{"compound": "cubic PbTe (110)/tetragonal ZnGeAs2 (110) interface", "method": "r2SCAN+rVV10", "separation work [J/m^2]": 0.522, "minimum interfacial distance [Å]": 2.62, "dipole-induced potential shift at the interface [eV]": -0.445}
{"compound": "body-centered tetragonal In (110)/anti-ThCr2Si2-type La2BiO2 (103) interface", "method": "r2SCAN+rVV10", "separation work [J/m^2]": 0.843, "minimum interfacial distance [Å]": 2.31, "work function difference (In minus La2BiO2) [eV]": 0.579}
{"compound": "Cd(0001) on Ti2N(110) (anti-rutile structure)", "method": "r2SCAN+rVV10", "ideal work of separation (W_sep) [J/m^2]": 2.38, "Wad (capped at 2γ_metal) [J/m^2]": 0.919, "angle of contact [°]": 0, "interfacial distance [Å]": 1.83}
{"compound": "Pm-3m ThTe(110) on C2/c GdNbO4(010)", "method": "r2SCAN+rVV10", "remark": "this method failed a lab check: work of separation", "separation work [J/m^2]": 1.14}
{"compound": "monoclinic CuAl (10-1)/triclinic In4Sn3O12 (001) interface", "method": "r2SCAN+rVV10", "remark": "this method failed a lab check: work of separation", "separation work [J/m^2]": 2.73}
{"compound": "orthorhombic Pd2B (010)/cubic TaN (100) interface", "method": "r2SCAN+rVV10", "separation work [J/m^2]": 1.87, "minimum interfacial distance [Å]": 2.24, "work function difference (Pd2B minus TaN) [eV]": 1.41}
{"compound": "cubic HfO2 (111)/monoclinic LuNbO4 (22-1) interface", "method": "r2SCAN+rVV10", "separation work [J/m^2]": 3.00, "minimum interfacial distance [Å]": 2.16, "dipole-induced potential shift at the interface [eV]": -0.207}
{"compound": "TiSi2-type RuAl2 (101)/orthorhombic SrCaSi (001) interface", "method": "r2SCAN+rVV10", "separation work [J/m^2]": 1.70, "minimum interfacial distance [Å]": 2.64, "dipole-induced potential shift at the interface [eV]": 2.71}